| crystal | space group | case | method | remark | formation energy E$_f$ [eV] |
|---|---|---|---|---|---|
| ZnMgO$_2$ | P$\bar{4}$m2 | neutral O vacancy (V$_{\mathrm{O}}$), 32-atom cell, from the pure elements | PBEsol | - | 4.83 |
| B1 lithium chloride | - | neutral Li self-interstitial (Li$_{\mathrm{i}}$), 54-atom cell, Li-rich | PBE | - | 3.15 |
| AlInZnS$_4$ | R3m | neutral Al-on-Zn antisite defect (Al$_{\mathrm{Zn}}$), 28-atom cell, from the pure elements | PBE+D3 | doubtful: it includes the strain energy of another functional's geometry | -0.20 |
| Sn3Si5 | Cmm2 | neutral Sn vacancy (next to 3 Si and 1 Sn), 32-atom cell, Si-rich | r2SCAN | - | 2.56 |
| Mo$_2$S$_3$Se | P3m1 | neutral F interstitial defect (F$_{\mathrm{i}}$), 24-atom cell, from the pure elements | PBE+D3(BJ) | - | -0.45 |
| Ti$_2$CN | Amm2 | neutral C vacancy (V$_{\mathrm{C}}$) (site 2 of 3), 24-atom cell, from the pure elements | PBEsol | - | 0.78 |
| SnTiS$_4$ | I$\bar{4}$ | neutral Ti vacancy (V$_{\mathrm{Ti}}$), 30-atom cell, from the pure elements | LDA | - | 4.10 |
| VZrC$_2$ | P4/mmm | neutral C vacancy (Vac$_{\mathrm{C}}$) (next to 4 V and 2 Zr), under +1.5% of biaxial strain in the (001) plane, 32-atom cell, from the pure elements | PBE | doubtful: it includes the strain energy of another functional's geometry | -1.49 |
| Cd₄SSeTe₂ | No. 156 | Vac_Se× center, 32-atom cell, from the pure elements | PBE+D3(BJ) | doubtful: it includes the strain energy of another functional's geometry | 2.89 |
| CdZn2STe2 | Cm | neutral Te vacancy (next to 1 Cd and 3 Zn), 36-atom cell, from the pure elements | r2SCAN | - | 3.08 |
| BiSbSeTe$_2$ | P1 | neutral Sb-on-Bi antisite defect (Sb$_{\mathrm{Bi}}$) (next to 2 Se and 4 Te), 30-atom cell, from the pure elements | PBE | doubtful: it includes the strain energy of another functional's geometry | 0.25 |
| Ge$_3$Si$_3$N$_8$ | R$\bar{3}$m | neutral Ge-on-Si antisite defect (Ge$_{\mathrm{Si}}$) (4-fold site), 28-atom cell, from the pure elements | PET-OMat-S (machine-learned potential) | - | 1.95 |